formula  case  method  remark  result
ZnO (hexagonal, P63mc) with 6.25% P occupancy on the Zn site (2.6×10²¹ cm⁻³)  periodic array of neutral dopants, at the undoped r2SCAN lattice, site symmetry m, no spin-orbit coupling  TASK on r2SCAN geometries  not checked against measurements  dopant scattering potential for electrons (rms matrix element times cell volume, between states 0.60 Å⁻¹ apart and 1.05 eV from the band edge) 180 eV Å³
InAs:Y (F-43m, N_Y = 2.8×10²⁰ cm⁻³, 1.56% of In sites)  periodic array of neutral dopants, at the undoped r2SCAN+rVV10 lattice, no spin-orbit coupling  TASK on r2SCAN geometries  not checked against measurements  dopant scattering potential for electrons (rms matrix element times cell volume, between states 0.45 Å⁻¹ apart and 1.25 eV from the band edge) 120 eV Å³